Computed values

| Compound | Symmetry | Method | Remark | Result |
|---|---|---|---|---|
| BeAl2SiN4 | Pc | HSE06 hybrid DFT | - | HSE06 Raman shift of the most intense line above 50 cm⁻¹ 619 cm-1; absolute Raman efficiency of the dominant line above 50 cm⁻¹ at the HSE06 level 13.4 10⁻⁹ per cm and steradian; total Raman scattering efficiency above 50 cm⁻¹ (HSE06, LO modes excluded) 124.8 10⁻⁹ per cm and steradian; integrated intensity of the strongest Raman mode normalized to the total spectral area, calculated with HSE06 11 %; frequency of the highest optical mode at Γ calculated with the HSE06 hybrid functional, neglecting LO–TO splitting 919 cm-1 |
| Y2SeS2 | Immm | HSE06 hybrid DFT | with a line 76% as strong at 308 cm⁻¹ | HSE06 Raman shift of the most intense line above 50 cm⁻¹ 171 cm-1 |